Computed values

Ge4RuP4 in P1, #1 (-3% (001) biaxial strain) was studied in HSE06, where its a-axis lattice constant equals 4.914 Å, its b-axis length equals 5.592 Å, its length of lattice vector c equals 6.393 Å, its mass density equals 5.502 g/cm^3, its average distance from each atom to its closest neighbor equals 2.305 Å and its minimum distance from P to its nearest neighbors equals 2.270 Å. Si4C3Ge in Pmm2, #25 (under an applied pressure of 3 GPa) was studied in r²SCAN, where its a-axis lattice constant equals 3.098 Å, its b-axis length equals 6.720 Å, its length of lattice vector c equals 4.649 Å, its mass density equals 3.791 g/cm^3, its average distance from each atom to its closest neighbor equals 1.948 Å and its minimum distance from Ge to its nearest neighbors equals 2.288 Å. Within r²SCAN, RuPt in I4_1/amd, #141 is found to have an a-axis lattice constant of 3.846 Å, a length of lattice vector c of 7.755 Å, a mass density of 17.15 g/cm^3 and an average distance from each atom to its closest neighbor of 2.719 Å. In experiments on unstrained HgS (cinnabar, P3121), a = 4.145, c = 9.496 Å and the density is 8.12 g/cm³ (293 K). alpha-mercury sulfide (+0.75% uniaxial deformation along [0001]) was studied in r²SCAN+D3(BJ), where its a-axis lattice constant equals 4.174 Å, its length of lattice vector c equals 9.628 Å, its mass density equals 7.979 g/cm^3, its average distance from each atom to its closest neighbor equals 2.388 Å, its minimum distance from Hg to its nearest neighbors equals 2.388 Å and its longest Hg–X distance (X = first-shell neighbor) equals 2.388 Å.